Computed values

compound  space group  theory  bulk modulus K [GPa]
Ba3Zn2NiO6  C2  rigid-ion Morse (force field)  76
Zr6C3O2  C2/m  PBEsol  198
Hf3Rh2NiGa3  P-62m  PET-OMat-S (machine-learned potential)  146
Ta7NbC8  R-3m  PET-OMat-S (machine-learned potential)  314
PtIn4Ga  P4/mmm  r²SCAN  69
Mg2Y3ScPd6  I4mm  PBEsol  103
CuAuAg3  C2/c  EAM (force field)  124
Pd8Cu2In  C2/m  PBEsol  185
GeCr2VS6  R3  MACE-MPA-0 (machine-learned potential)  71
VCrGe2O8  Imm2  PBEsol  241
AgCu2Al4  I4mm  EAM (force field)  107
Co8Pt3  C2/m  PET-OMat-S (machine-learned potential)  107